Simulation summary

AlGaO₃ (space group #148), neutral Ga vacancy, 40-atom supercell; PBE; net magnetic moment of the simulation cell (spin only) 3 μ_B; largest atomic spin magnetic moment 0.281 μ_B
α-quartz silica (space group #154), substitutional N on the O site, 5.56% N-doped; LDA; net magnetic moment of the simulation cell (spin only) 1 μ_B; largest atomic spin magnetic moment 0.862 μ_B
Sr2SbCl (space group P3m1), neutral Sr vacancy (6-fold site), 36-atom cell; PBEsol (remark: doubtful: the moment doesn't fit the electron count, so bands are partly filled on this k-mesh); net magnetic moment of the simulation cell (spin only) 0.519 μ_B; largest atomic spin magnetic moment 0.057 μ_B
FeMgCaH₆ (space group #216), substitutional Al on the Fe site, 1 in every 4 substituted; HSE06 (remark: doubtful); net magnetic moment of the simulation cell (spin only) 0.000 μ_B; largest atomic spin magnetic moment 0.000 μ_B
Al₂GaInN₄ (space group #111), substitutional Zn on the Al site, 6.25% Zn-doped; PBE (remark: doubtful: the moment doesn't fit the electron count, so bands are partly filled on this k-mesh); net magnetic moment of the simulation cell (spin only) 0.754 μ_B; largest atomic spin magnetic moment 0.073 μ_B
Ga4TeSe2S (space group P3m1), neutral Te-on-Ga antisite (site 2 of 4), 32-atom cell; PBE+D3(BJ); net magnetic moment of the simulation cell (spin only) 1 μ_B; largest atomic spin magnetic moment 0.196 μ_B
AlGaIn₂O₆ (space group #187), substitutional Hg on the Al site, 1 in every 4 substituted; LDA (remark: doubtful); net magnetic moment of the simulation cell (spin only) 0.125 μ_B; largest atomic spin magnetic moment 0.025 μ_B
polar orthorhombic zirconia, substitutional N on the O site (3-fold site), 1 in every 16 substituted; r²SCAN; net magnetic moment of the simulation cell (spin only) 1 μ_B; largest atomic spin magnetic moment 0.649 μ_B
Co2AlO4 (space group Imma), Zn substituting for Co (4-fold site), 1 in 8; PBE; net magnetic moment of the simulation cell (spin only) 3.003 μ_B; largest atomic spin magnetic moment 2.457 μ_B
ScSbO₄ (space group #82), substitutional Cd on the Sc site, 1 in every 8 substituted; PBEsol; net magnetic moment of the simulation cell (spin only) 1 μ_B; largest atomic spin magnetic moment 0.153 μ_B
CaNa₂OF₂ (space group #123), substitutional La on the Ca site, +1% biaxial strain in the (001) plane (indexed on the ordered cell), 1 in 4; PBE+D3(BJ) (remark: doubtful); net magnetic moment of the simulation cell (spin only) 0.339 μ_B; largest atomic spin magnetic moment 0.080 μ_B
SnZrBa₂O₆ (space group #123), substitutional N on the O site (next to 2 Zr), 1 in every 24 substituted; PBEsol; net magnetic moment of the simulation cell (spin only) 1 μ_B; largest atomic spin magnetic moment 0.471 μ_B
MgZnO2 (space group P4/mmm), N substituting for O (next to 4 Mg and 2 Zn), 1 in 16; LDA (remark: doubtful: the k-mesh, or the interpolation on it, may be too coarse); net magnetic moment of the simulation cell (spin only) 0.375 μ_B; largest atomic spin magnetic moment 0.119 μ_B
trirutile-type magnesium tantalate, neutral Mg vacancy, 36-atom supercell; SCAN (remark: doubtful: the moment doesn't fit the electron count, so bands are partly filled on this k-mesh); net magnetic moment of the simulation cell (spin only) 1.037 μ_B; largest atomic spin magnetic moment 0.064 μ_B
NaRbH₂O₂ (space group #6), substitutional F on the O site (5-fold site), 12.5% F-doped, at a (001) biaxial strain of +1% (ordered structure's axes); PBEsol (remark: doubtful); net magnetic moment of the simulation cell (spin only) 0.002 μ_B; largest atomic spin magnetic moment 0.000 μ_B
PtSnS₂Se₂ (space group #156), substitutional P on the Se site (site 1 of 4), 1 in every 12 substituted; PBE0 (remark: doubtful: the moment doesn't fit the electron count, so bands are partly filled on this k-mesh); net magnetic moment of the simulation cell (spin only) 0.500 μ_B; largest atomic spin magnetic moment 0.121 μ_B
TiSSe, neutral Se vacancy in a sheet, 36-atom supercell; r²SCAN; net magnetic moment of the simulation cell (spin only) 1.839 μ_B; largest atomic spin magnetic moment 0.195 μ_B
CuAlCr4S8 (space group I-4m2), Cd substituting for Cr, 1 in 8; r²SCAN; net magnetic moment of the simulation cell (spin only) 20 μ_B; largest atomic spin magnetic moment 2.769 μ_B
In₂LaN₃ (space group #164), neutral La vacancy, 24-atom supercell; r²SCAN+D4 (remark: doubtful); net magnetic moment of the simulation cell (spin only) 3 μ_B
Na3PaF8 (space group I4/mmm), Sr substituting for Na (site 1 of 2), 1 in 6; PBEsol; net magnetic moment of the simulation cell (spin only) 1 μ_B; largest atomic spin magnetic moment 0.419 μ_B
ilmenite CdTiO3 (space group R-3), N substituting for O, 16.7% N; r²SCAN; net magnetic moment of the simulation cell (spin only) 1 μ_B; largest atomic spin magnetic moment 0.542 μ_B
Sn₃HfS₈ (space group #10), substitutional As on the S site (site 2 of 4), 12.5% As-doped; HSE06 (remark: doubtful); net magnetic moment of the simulation cell (spin only) 0.333 μ_B; largest atomic spin magnetic moment 0.118 μ_B
Lu4S5O (space group C2), As substituting for S (site 3 of 3), 20% As; mBJ; net magnetic moment of the simulation cell (spin only) 1 μ_B; largest atomic spin magnetic moment 0.374 μ_B
VTiO₃ (space group #161), neutral O self-interstitial, 40-atom supercell; r²SCAN (remark: not the ground state); net magnetic moment of the simulation cell (spin only) 22 μ_B; largest atomic spin magnetic moment 2.311 μ_B